Formula & Case & Method & Remark & Log10 of the forward rate per site in s⁻¹, ignoring the reverse reaction (400 °C) \\
\hline
pristine Mo(110) & reaction [O]* + MoOF4 → F* + [O]MoOF3* at a full inhibitor layer of acetic acid (bound by AcOH → C2H3O* + O* + ½ H2; 3.9 per nm²), 1.54 nm² surface unit cell, gas-phase pressure of 10 Pa & transition-state theory on r2SCAN+rVV10 & not checked against measurements; with estimated vibrations & 4.2 \\
bare TiN(100) & reaction [C4H7O2]* + MoO2Cl2 → Cl* + [C4H7O2]MoO2Cl* at a full inhibitor layer of butanoic acid (bound by nPrCOOH → C4H7O2* + ½ H2; 5.6 per nm²), less one molecule per cell,, 1.78 nm² cell, gas at 10 Pa & transition-state theory on r2SCAN+rVV10 & not checked against measurements; from a constrained structure, not a true saddle; no saddle was found; the adsorbed precursor is ionized, so this holds only at about one per cell; with estimated vibrations & 4.2 \\
wurtzite CoO(0001) with 5.7 bridging OH per nm² (a model of native cobalt oxide) & reaction MoCl5 → MoCl4* + Cl* at a full inhibitor layer of butanethiol (bound by BuSH + OH* → C4H9S* + H2O; 5.7 per nm²), 1.40 nm² surface unit cell, gas-phase pressure of 10 Pa & transition-state theory on r2SCAN+rVV10 & not checked against measurements; a higher saddle may lie on the way; a surface atom is drawn up, over an unknown barrier; from a constrained structure, not a true saddle; its electronic state is in doubt; the inhibitors move aside, over an unknown barrier; the top is only an upper limit; the top may be a constrained point on the way into the layer; with estimated vibrations & -11.1 \\
amorphous Ta2O5 with 4.7 OH per nm² & reaction MoCl5 → MoCl4* + Cl* at a full inhibitor layer of acetylacetone (enol) (bound by Hacac + OH* → C5H7O2* + H2O; 3.1 per nm²), 1.27 nm² cell, gas at 10 Pa & transition-state theory on r2SCAN+rVV10 & not checked against measurements; from a constrained structure, not a true saddle; one patch of a glass that a learned potential made; other bonds change too; the slab has a lower form; with estimated vibrations & 2.8 \\